| compound | space group | case | method | result |
|---|---|---|---|---|
| sodium yttrium oxide | C2/c | neutral missing yttrium atom (V_Y) (site 1 of 2), 32-atom cell | DFT (r2SCAN) | net spin moment of the cell 3 μB; largest spin moment on one atom 0.533 μB |
| SnMnSe4 | P2/m | 2D slab, 1 layer | DFT (r2SCAN) | density of states within about 0.2 eV of the Fermi level 0.129 states/eV per atom; spin polarisation near the Fermi level 23.41 %; largest spin moment on one atom 3.392 μB |
| W3VCN3 | P3m1 | - | PET-MAD-S 1.6 (machine-learned potential) | elastic constant C44 130.6 GPa; Poisson's ratio (Hill average) 0.280; longitudinal speed of sound in a polycrystal 6.205 km/s; transverse speed of sound in a polycrystal 3.430 km/s; elastic Debye temperature 530.0 K |
| ScPtAgZn | F-43m | - | hybrid DFT (HSE06) | density of states within about 0.2 eV of the Fermi level 0.400 states/eV per atom; mean Fermi velocity 8.061 10⁵ m/s |
| SnMn4Sb3 | P-6m2 | indium atom occupying a tin lattice site (In_Sn), 1 in 4 | PBEsol+DMFT | largest lasting moment of a d shell in the paramagnet 2.930 μB; largest instantaneous moment of a d shell 3.200 μB |
| Ga2Rh4Mg5(001) surface | P-1 | 7.5 Å film | DFT (r2SCAN) | mean distance to the nearest neighbour 2.522 Å; distance between the film's outermost nuclei 7.618 Å; shortest distance between two atoms 2.421 Å |
| Na3Cs5Te8 | Cm | - | PET-OMat-S+D3(BJ) (machine-learned potential) | elastic Debye temperature 103.9 K |
| inverse perovskite Sr3GeO(100) surface | Pnma | 7.1 Å film | r²SCAN+D3(BJ)-ATM | electron affinity 1.8 eV |